Computed values

## Zr₂GeAs₃ in No. 115
hybrid DFT (HSE06) results
energy of formation: -0.93 eV/atom

## CoNiCu3Al5 in P4mm
DFT (r2SCAN) results
bulk modulus: 152 GPa

## KIrSe₂ in No. 166
MACE-MPA-0 (machine-learned potential) results
elastic constant C44: 23.52 GPa
Poisson's ratio (Hill average): 0.287
longitudinal speed of sound in a polycrystal: 3.853 km/s
transverse speed of sound in a polycrystal: 2.105 km/s
elastic Debye temperature: 244.2 K

## Zn2HgSe2Te in Cm
hybrid DFT (HSE06) results
volume: 26.9 Å³/atom

## C₁₀H₁₄O₄Pt in No. 2, under 1.5 GPa pressure
DD-RSH-CAM results
calculated smallest direct gap: 5.275 eV

## RbTmO₂ in No. 166
hybrid DFT (HSE06) results
calculated band gap: 0.00 eV

## MnAl2TiO6 in R3, +1% biaxial strain in the (0001) plane
hybrid DFT (HSE06) results
remark: not the ground state
lattice constant a: 5.019 Å
lattice constant c: 13.21 Å
density: 4.370 g/cm³
mean distance to the nearest neighbour: 1.908 Å
shortest distance from O to its first shell of neighbours: 1.861 Å
longest distance from O to its first shell of neighbours: 2.330 Å

## CoPt2Cu in P4/mmm
DFT-PBEsol results
bulk modulus: 239 GPa

## In₄Sn₄BiSb₃ in No. 6
MS0 results
remark: doubtful: it includes the strain energy of another functional's geometry
energy relative to the P3m1 order: 0.419 meV/atom

## Hf₂TaS₄Se₂ in No. 8
rev-vdW-DF2 results
calculated band gap: 0.00 eV

## Gd₂BiO₂ in No. 139
DFT-PBEsol results
energy of formation: -2.75 eV/atom

## Mo4Ru5Al in P4/mmm, +1.5% shear strain between [100] and [001]
DFT-PBEsol results
density of states within about 0.2 eV of the Fermi level: 0.948 states/eV per atom
energy relative to the unstrained cell: 1.555 meV/atom
shear stress: 2.365 GPa

## Th₂NAsO in No. 1
r²SCAN+rVV10 results
volume: 19.8 Å³/atom

## Sc₇Fe₂Te₂ in No. 44
DFT-PBEsol results
density of states within about 0.4 eV of the Fermi level: 0.934 states/eV per atom
spin polarisation near the Fermi level: -1.74 %
largest spin moment on one atom: 0.183 μB

## CoV in Pm-3m, +1% uniaxial strain along [110]
DFT-PBEsol results
density of states within about 0.2 eV of the Fermi level: 1.087 states/eV per atom
mean Fermi velocity: 2.554 10⁵ m/s
spin polarisation near the Fermi level: 66.98 %
largest spin moment on one atom: 1.177 μB
magnetocrystalline anisotropy (positive for an easy axis): 0.001 meV/atom
magnetocrystalline anisotropy per volume (positive for an easy axis): 0.016 MJ/m³

## CoNi4Ru2Si4 in P3m1, on the lattice of CoNi4Ru2Ge4
hybrid DFT (HSE06) results
calculated band gap: 0.00 eV